Formula; Case; Method; Remark; Bader charge of Ca (at the transition state of migration) [e]; Net spin moment (at the transition state of migration) [μB]; Distance from Ca to its nearest atom (at the transition state of migration) [Å]; Strain energy of the glass (at the transition state of migration) [eV]
an extra Ca atom in amorphous HfO2; charge +2, mean over cells; r2SCAN; a learned potential made the glass; 1.51; 0.0; 2.09; 3.44